Simulation summary

[ωB97X-D3(BJ)] the transition state of the gas-phase protolysis CrO2Cl2 + HI → CrO2ClI + HCl, singlet path: Cr-Cl distance (breaking bond) = 2.32 Å, Cr-Cl Mayer bond order (breaking bond) = 0.76, H-I distance (breaking bond) = 1.73 Å, H-I Mayer bond order (breaking bond) = 0.68, interatomic distance R(Cr-I) of the incipient bond = 2.80 Å, Mayer bond order of the incipient Cr···I bond = 0.66